When the (010) facet of Hg8Cd7RhO16 [C2/m] is calculated with r2SCAN, the surface energy per unit area is 0.5 J/m2. When the neutral silicon vacancy in orthorhombic bismuth metasilicate [Cmc21] is calculated with r2SCAN, the vacancy-induced Δμ_tot is 2 μ_B. When LaCo2 [P6/mmm] is calculated with r2SCAN, the density ρ is 7.19 g/cm³, the energy relative to the most stable decomposition products is 52 meV/atom, the cohesion energy is 4.46 eV/atom and the total DOS at the Fermi energy is 0.28 per eV per atom. When the (10-1) surface of TmPt3Si2 [C2/m] is calculated with r2SCAN, the work function φ is 4.7 eV. When the (100) facet of ordered Sn0.5Si0.5S2 [I-4] is calculated with r2SCAN, the surface energy per unit area is 0.5 J/m2. We ran r2SCAN on the (011) facet of HfPtZn [Cmcm] and found that its surface energy per unit area is 1.8 J/m2. We ran r2SCAN on MnCo4Ga3 [Fmm2] and found that its shear modulus is 96 GPa and its E-modulus is 241 GPa. We ran r2SCAN on LiIrAl2 [Fm-3m] and found that its energy cost of the most favourable interchange of two atoms of different species is 1.56 eV. We ran r2SCAN on MgZrAu4 [C2/m] and found that its magnetization M is 0.0 μ_B/atom. We ran HSE06 on ordered AgGaTe1.5S0.5 [C2] and found that its theoretical minimum vertical gap between the valence and conduction bands is 1.44 eV and its theoretical SOC-corrected band gap is 1.29 eV. When LaCuW2O8 [P-1] is calculated with r2SCAN, the shear modulus is 38 GPa and the E-modulus is 101 GPa. We ran HISS on ZnAlAsS [R3m] and found that its theoretical electronic band gap at the HISS level is 2.69 eV and its theoretical difference between the lowest direct and fundamental band gaps (E_dir − E_g) in HISS is 0.00 eV. We ran HSE06 on marcasite-type OsAs2 and found that its theoretical minimum vertical gap between the valence and conduction bands is 1.61 eV and its theoretical SOC-corrected band gap is 1.21 eV. In experiments on it, the band gap is 0.9 eV (C18). We ran r2SCAN on BaAg2 [P6/mmm] and found that its enthalpy of formation is -0.3 eV/atom. We ran r2SCAN on the (001) facet of La3Ta2N6 [I4/mmm] and found that its surface energy per unit area is 1.1 J/m2. We ran r²SCAN+rVV10 on strontium magnesium tetrafluoride [Cmc21] and found that its bulk modulus B_0 is 76 GPa.